Computed values

When CaF2-type CoSi2 (-3% axial strain in the [111] direction) is calculated with GFN1-xTB (tight binding), the energy relative to the unstrained cell is 6.470 meV/atom and the uniaxial stress, positive in tension is -5.158 GPa. We ran DFT (LDA) on SnZrCl6 (R-3) (-0.8% uniaxial strain along [0001]) and found that its energy relative to the unstrained cell is 0.154 meV/atom and its uniaxial stress, positive in tension is -0.246 GPa. We ran PET-OMat-S (machine-learned potential) on AlGaIn2N4 (P-42m, No. 111) (-2% biaxial strain parallel to (001)) and found that its energy relative to the unstrained cell is 7.044 meV/atom and its mean in-plane stress, positive in tension is -4.265 GPa. When Au5Ta (C2/m, No. 12) (-1.5% biaxial strain parallel to (001)) is calculated with DFT-r2SCAN (remark: doubtful), the energy relative to the unstrained cell is 4.067 meV/atom. We ran SevenNet-l3i5 (machine-learned potential) on B2NP (I-42d, No. 122) (-3.6% biaxial strain parallel to (001)) and found that its energy relative to the unstrained cell is 30.14 meV/atom and its mean in-plane stress, positive in tension is -16.16 GPa. When Cd5SSe3Te (R3m) (+2.4% uniaxial strain along [11-20]) is calculated with Stillinger-Weber (force field), the energy relative to the unstrained cell is 3.641 meV/atom and the uniaxial stress, positive in tension is 1.731 GPa. When hexagonal Sb2Te (P-3m1, No. 164) (+3% biaxial strain parallel to (0001)) is calculated with HSE06+D3(BJ), the energy relative to the unstrained cell is 14.51 meV/atom and the mean in-plane stress, positive in tension is 2.576 GPa. When CuLa2LiO2S2 (P-4m2, No. 115) (-0.8% biaxial strain parallel to (100)) is calculated with DFT-r2SCAN, the energy relative to the unstrained cell is 1.139 meV/atom and the mean in-plane stress, positive in tension is -1.349 GPa. When HgMg3Se3Te (P3m1, No. 156) (-2.4% biaxial strain parallel to (11-20)) is calculated with PET-OMat-S+D3(BJ) (machine-learned potential), the energy relative to the unstrained cell is 4.465 meV/atom and the mean in-plane stress, positive in tension is -1.022 GPa. When Cs2PuCl6 (P-3m1) (+2.4% biaxial strain in the (11-20) plane, other dimensions held) is calculated with PET-OMat-S (machine-learned potential), the energy relative to the unstrained cell is 2.285 meV/atom and the mean in-plane stress, positive in tension is 0.397 GPa. We ran DFT-r2SCAN on Sc3In3Ga2N8 (P2/m) (-2.4% biaxial strain in the (010) plane) and found that its energy relative to the unstrained cell is 18.00 meV/atom and its mean in-plane stress, positive in tension is -10.90 GPa. When OPb (Imm2, No. 44) (+0.8% biaxial strain parallel to (001)) is calculated with TPSS, the energy relative to the unstrained cell is 0.584 meV/atom and the mean in-plane stress, positive in tension is 0.569 GPa. We ran MACE-MPA-0 (machine-learned potential) on AlB2Mn2 MAB phase (+3% biaxial strain in (001), no Poisson relaxation) and found that its energy relative to the unstrained cell is 24.69 meV/atom and its mean in-plane stress, positive in tension is 13.43 GPa. We ran MACE-MPA-0 (machine-learned potential) on Eu2FeH6 (Fm-3m) (-0.5% biaxial strain in the (001) plane) and found that its energy relative to the unstrained cell is 0.227 meV/atom and its mean in-plane stress, positive in tension is -0.690 GPa. When Ge2InO7Y (C2, No. 5) (+1% biaxial strain parallel to (001)) is calculated with DFT-PBEsol, the energy relative to the unstrained cell is 1.435 meV/atom and the mean in-plane stress, positive in tension is 1.707 GPa. When coloradoite (HgTe) (+1% biaxial strain parallel to (110)) is calculated with Stillinger-Weber (force field), the energy relative to the unstrained cell is 1.326 meV/atom and the mean in-plane stress, positive in tension is 0.628 GPa. We ran r²SCAN+SOC on wolframite-type ScNbO4 (P2/c) (+1% uniaxial strain along [001]) and found that its energy relative to the unstrained cell is 0.783 meV/atom and its uniaxial stress, positive in tension is 2.168 GPa. When SSeZr (P21/m, No. 11) (-0.75% biaxial strain parallel to (100)) is calculated with optPBE-vdW, the energy relative to the unstrained cell is 1.287 meV/atom and the mean in-plane stress, positive in tension is -1.026 GPa. We ran rVV10 on fluorite-type SrCl2 (Fm-3m) (-1.6% uniaxial strain along [110]) and found that its energy relative to the unstrained cell is 0.702 meV/atom and its uniaxial stress, positive in tension is -0.491 GPa. We ran DFT-PBEsol on ordered Ga0.125Al0.875N (Cmmm, No. 65) (-1% biaxial strain parallel to (001)) and found that its energy relative to the unstrained cell is 3.675 meV/atom and its mean in-plane stress, positive in tension is -6.894 GPa. We ran PET-OMat-S (machine-learned potential) on SSeTe2Zn4 (Cm, No. 8) (uniaxial [010] strain of +3%, laterally clamped) and found that its energy relative to the unstrained cell is 5.854 meV/atom and its uniaxial stress, positive in tension is 2.363 GPa. When In4AsPBi2 (I-4) (-0.75% biaxial strain in the (001) plane) is calculated with PET-MAD-S 1.6 (machine-learned potential), the energy relative to the unstrained cell is 0.702 meV/atom and the mean in-plane stress, positive in tension is -0.471 GPa. When Pb2SSe2Sn (P-3m1, No. 164) (+2% biaxial strain in (10-10), no Poisson relaxation) is calculated with DFT-PBEsol, the energy relative to the unstrained cell is 8.348 meV/atom and the mean in-plane stress, positive in tension is 2.362 GPa. When AsGa4In2NP4 (P1, No. 1) (+1% biaxial strain in (100), no Poisson relaxation) is calculated with DFT-r2SCAN, the energy relative to the unstrained cell is 2.542 meV/atom and the mean in-plane stress, positive in tension is 1.938 GPa. When MgGeN2 (R-3m) (+1.5% biaxial strain in the (10-10) plane) is calculated with PET-OMAD-S (machine-learned potential), the energy relative to the unstrained cell is 5.641 meV/atom and the mean in-plane stress, positive in tension is 6.323 GPa. When wurtzite BeTe (-0.75% biaxial strain parallel to (11-20)) is calculated with GFN1-xTB (tight binding), the energy relative to the unstrained cell is 1.496 meV/atom and the mean in-plane stress, positive in tension is -1.521 GPa. When KVOBr3Cl (P1) (+1.5% biaxial strain in the (001) plane) is calculated with DFT-r2SCAN, the energy relative to the unstrained cell is 0.471 meV/atom and the mean in-plane stress, positive in tension is 0.181 GPa. When TaTe4 (P4/mcc, No. 124) (+0.8% axial strain in the [001] direction) is calculated with optB88-vdW, the energy relative to the unstrained cell is 0.599 meV/atom and the uniaxial stress, positive in tension is 0.769 GPa. We ran AM05 on La4O4Se3 (Amm2, No. 38) (-0.8% biaxial strain parallel to (010)) and found that its energy relative to the unstrained cell is 1.326 meV/atom and its mean in-plane stress, positive in tension is -1.189 GPa. We ran DFT-PBEsol on Cs2H4Pd (P42/mnm, No. 136) (+1.2% axial strain in the [001] direction) and found that its energy relative to the unstrained cell is 0.143 meV/atom and its uniaxial stress, positive in tension is 0.165 GPa. We ran DFT-PBEsol on AlIn2N3 (I-4m2, No. 119) (+1.5% biaxial strain parallel to (001)) and found that its energy relative to the unstrained cell is 2.921 meV/atom and its mean in-plane stress, positive in tension is 2.387 GPa. When V9Ti2Re (Cmmm) (+3% biaxial strain in the (010) plane, other dimensions held) is calculated with PET-OMat-S (machine-learned potential), the energy relative to the unstrained cell is 25.74 meV/atom and the mean in-plane stress, positive in tension is 9.313 GPa.